Calculated properties

With DD-PBE0 on HSE06 geometries, we obtain for Ca on Hf's site next to Sn on Hf's site in monoclinic HfO2 (space group P21/c) (charge -1, spin 1/2, about C1 symmetry, nucleus: Hf with 7 O at 2.04 to 2.21 Å, 3.14 Å from the atom with the most spin) (remark: this charge is never the stable one; the isotropic part lacks core polarization) an isotropic ¹⁷⁷Hf hyperfine coupling a of -8.56 MHz and an axial ¹⁷⁷Hf hyperfine coupling b (A∥ = a + 2b) of -0.42 MHz.

With r2SCAN on HSE06 geometries, we obtain for Al on Zr's site next to W on Hf's site in HfZrO4 (space group Pc) (polar orthorhombic phase, Hf and Zr in alternate (001) planes, charge 0, spin 1/2, about C1 symmetry, nucleus: Hf with 7 O at 2.03 to 2.35 Å, 3.51 Å from the atom with the most spin) (remark: hardly checked against measurements for such a metal; the isotropic part lacks core polarization) an isotropic ¹⁷⁷Hf hyperfine coupling a of 17.2 MHz and an axial ¹⁷⁷Hf hyperfine coupling b (A∥ = a + 2b) of 0.73 MHz.